wurtzite ZnO in P63mc, Cu on Zn's site next to Li on Zn's site, charge -1, spin 1/2, about Cs symmetry, nucleus: Cu with 4 O at 1.86 to 2.02 Å, part of the defect and with the most spin
functional: r2SCAN on HSE06 geometries
Voronoi spin population of the atom: 0.694 electrons

hexagonal La2O3, defect pair of a Hf atom occupying a La lattice site and a La monovacancy, charge +1, spin 1/2, about C1 symmetry, nucleus: La with 8 O at 2.29 to 2.95 Å, 2.79 Å from the atom with the most spin
functional: HSE06
remark: a lower, rearranged state exists
Voronoi spin population of the atom: 0.000 electrons
integrated d spin density inside the atomic PAW sphere: -0.001 electrons

m-HfO2, defect pair of a F atom occupying an O lattice site and a La atom occupying a Hf lattice site, charge -1, spin 1/2, on the O site with 3 Hf at a mean 2.08 Å, about C1 symmetry, nucleus: La with 6 O at 2.22 to 2.43 Å and 1 F at 2.34 Å, part of the defect, 4.23 Å from the atom with the most spin
functional: r2SCAN on HSE06 geometries
remark: this charge is never the stable one
Voronoi spin population of the atom: 0.001 electrons

c-Si, defect pair of substitutional Au and substitutional Te, charge 0, spin 1/2, about Cs symmetry, nucleus: Si with 4 Si at 2.34 to 2.36 Å, 5.77 Å from the atom with the most spin, mean of 2 alike
functional: PBEsol on HSE06 geometries
Voronoi spin population of the atom: 0.016 electrons

zinc-blende GaP in F-43m, defect pair of a Si atom occupying a Ga lattice site and a Si atom occupying a Ga lattice site, charge +1, spin 1/2, about C2v symmetry, nucleus: Si with 4 P at 2.28 to 2.31 Å, part of the defect and with the most spin, mean of 2 alike
functional: r2SCAN on HSE06 geometries
Voronoi spin population of the atom: 0.167 electrons

InGaZnO4 in P2/m, defect pair of a N atom occupying an O lattice site and a W atom occupying an In lattice site, Ga and Zn ordered in rows, charge +1, spin 1/2, on the In site with 6 O at a mean 2.19 Å and the O site with 1 Ga and 3 In at a mean 2.15 Å, about Cs symmetry, nucleus: O with 1 W at 2.02 Å, 1 Zn at 2.04 Å and 2 In at 2.22 to 2.23 Å, 2.02 Å from the atom with the most spin, mean of 2 alike
functional: r2SCAN on HSE06 geometries
remark: sensitive to the k-mesh
Voronoi spin population of the atom: 0.039 electrons

ZB GaAs, defect pair of antisite As on the Ga sublattice and an O atom occupying an As lattice site, charge 0, spin 1/2, about C3v symmetry, nucleus: Ga with 4 As at 2.45 to 2.46 Å, 11.96 Å from the atom with the most spin, mean of 3 alike
functional: DD-PBE0 on HSE06 geometries
remark: this charge is never the stable one; the cell is far too small for this state
Voronoi spin population of the atom: 0.006 electrons

alpha-Al2O3 in R-3c, Cr on Al's site, charge +2, spin 1/2, about C1 symmetry, nucleus: Cr with 6 O at 1.68 to 1.98 Å, part of the defect and with the most spin
functional: DD-PBE0 on HSE06 geometries
Voronoi spin population of the atom: 1.172 electrons

HfZrO4 in Pc, F on O's site next to Y on Zr's site, polar orthorhombic phase, Hf and Zr in alternate (001) planes, charge -1, spin 1/2, on the O site with 1 Hf and 2 Zr at a mean 2.11 Å, about C1 symmetry, nucleus: Y with 7 O at 2.14 to 3.05 Å and 1 F at 2.34 Å, part of the defect, 4.01 Å from the atom with the most spin
functional: PBEsol on HSE06 geometries
remark: this charge is never the stable one
Voronoi spin population of the atom: 0.001 electrons

4H-SiC, defect pair of a Be atom occupying a Si lattice site and a Ge atom occupying a Si lattice site, 4H polytype, charge -1, spin 1/2, on the hexagonal site of Si and the hexagonal site of Si, about C1 symmetry, nucleus: Si with 4 C at 1.86 to 1.90 Å, 1.86 Å from the atom with the most spin
functional: PBEsol on HSE06 geometries
Voronoi spin population of the atom: 0.011 electrons

B1 MgO, vanadium atom occupying a Mg lattice site, charge +2, spin 1/2, about D4h symmetry, nucleus: V with 6 O at 1.90 to 1.99 Å, part of the defect and with the most spin
functional: HSE06
Voronoi spin population of the atom: 0.964 electrons
integrated s spin density inside the atomic PAW sphere: 0.006 electrons
local p-channel spin population (PAW-sphere projection): 0.009 electrons
integrated d spin density inside the atomic PAW sphere: 0.948 electrons

wurtzite GaN in P63mc, F on N's site next to Mn on Ga's site, charge +1, spin 5/2, about Cs symmetry, nucleus: F with 3 Ga at 2.14 to 2.22 Å and 1 Mn at 2.29 Å, part of the defect, 2.29 Å from the atom with the most spin
functional: HSE06
Voronoi spin population of the atom: 0.060 electrons
integrated s spin density inside the atomic PAW sphere: 0.003 electrons
local p-channel spin population (PAW-sphere projection): 0.020 electrons

zircon-type HfSiO4, defect pair of a F atom occupying an O lattice site and antisite Si on the Hf sublattice, charge 0, spin 1/2, about C1 symmetry, nucleus: F with 1 Si at 1.62 Å and 1 Hf at 2.43 Å, part of the defect, 2.78 Å from the atom with the most spin
functional: r2SCAN on HSE06 geometries
Voronoi spin population of the atom: 0.040 electrons

monoclinic Ga2O3, Sr atom occupying a Ga lattice site, charge +2, spin 3/2, on the Ga site with 6 O at a mean 2.00 Å, about Cs symmetry, nucleus: Ga with 4 O at 1.81 to 1.87 Å, 3.89 Å from the atom with the most spin, mean of 2 alike
functional: DD-PBE0 on HSE06 geometries
remark: a lower, rearranged state exists; a state with opposed spins is lower; the ground state is unsure
Voronoi spin population of the atom: -0.003 electrons

rutile SnO2 in P42/mnm, Tc atom occupying a Sn lattice site, charge +2, spin 1/2, about D2h symmetry, nucleus: Tc with 6 O at 1.89 to 1.93 Å, part of the defect and with the most spin
functional: r2SCAN on HSE06 geometries
Voronoi spin population of the atom: 0.821 electrons

cubic diamond (C), defect pair of substitutional Al and the C self-interstitial, charge 0, spin 1/2, about C1 symmetry, nucleus: C with 4 C at 1.52 to 1.56 Å, 2.26 Å from the atom with the most spin
functional: r2SCAN on HSE06 geometries
Voronoi spin population of the atom: 0.035 electrons

β-Si3N4 in P63/m, defect pair of a Ge atom occupying a Si lattice site and a Hf atom occupying a Si lattice site, charge -1, spin 1/2, about C1 symmetry, nucleus: Hf with 5 N at 2.00 to 2.66 Å, part of the defect and with the most spin
functional: r2SCAN on HSE06 geometries
remark: this charge is never the stable one
Voronoi spin population of the atom: 0.364 electrons

wurtzite AlN, defect pair of an Y atom occupying an Al lattice site and an Y atom occupying an Al lattice site, charge -1, spin 1/2, about Cs symmetry, nucleus: Al with 4 N at 1.79 to 1.92 Å, 3.28 Å from the atom with the most spin
functional: PBEsol on HSE06 geometries
Voronoi spin population of the atom: 0.005 electrons

α-Ge, defect pair of a monovacancy and an interstitial F atom, at the measured lattice, charge 0, spin 1/2, about Cs symmetry, nucleus: Ge with 3 Ge at 2.43 to 2.46 Å and 1 F at 2.80 Å, with the most spin
functional: HSE06
remark: sensitive to the k-mesh
Voronoi spin population of the atom: 0.476 electrons
integrated s spin density inside the atomic PAW sphere: 0.057 electrons
local p-channel spin population (PAW-sphere projection): 0.221 electrons
integrated d spin density inside the atomic PAW sphere: -0.001 electrons

cubic Y2O3 in Ia-3, defect pair of a F atom occupying an O lattice site and a Hf atom occupying an Y lattice site, charge -2, spin 1, on the Y site with 6 O at a mean 2.28 Å, about C1 symmetry, nucleus: Hf with 5 O at 2.09 to 2.24 Å, part of the defect, 3.72 Å from the atom with the most spin
functional: r2SCAN on HSE06 geometries
Voronoi spin population of the atom: 0.115 electrons

ZB InP, defect pair of antisite P on the In sublattice and an In monovacancy, charge 0, spin 1/2, about Cs symmetry, nucleus: P with 4 In at 2.56 to 2.58 Å, 4.07 Å from the atom with the most spin, mean of 2 alike
functional: DD-PBE0 on HSE06 geometries
remark: a lower, rearranged state exists
Voronoi spin population of the atom: 0.044 electrons